Simulation summary

| formula | symmetry | system | theory | remark | surface formation energy [J/m^2] |
|---|---|---|---|---|---|
| Al3 Co1 Lu2(21-30) | P6$_3$/mmc | - | r2SCAN | - | 1.6 |
| La1 Na1 O6 Sb1 Sc1(11-1) | Pc | - | r2SCAN | - | 1.3 |
| Cd3 Cs2 K2 O5(010) | P-1 | - | r2SCAN | - | 0.3 |
| I1 K1 Ni1 O6(11-20) | P312 | nonmagnetic calculation | r2SCAN+U | - | 0.9 |
| Ag1 F1 Hg1 S1(210) | Pmma | - | r2SCAN | perhaps lowered by a distortion | 0.3 |
| Ag2 Se3(111) | Fdd2 | - | r2SCAN+rVV10 | - | 0.3 |
| Se2 Sr1 Zn1(121) | Pmn2$_1$ | - | r2SCAN+rVV10 | - | 0.6 |
| Cd1 Cu2 Se1 Sn1 Te3(001) | Cm | - | r2SCAN | may be polar | 0.6 |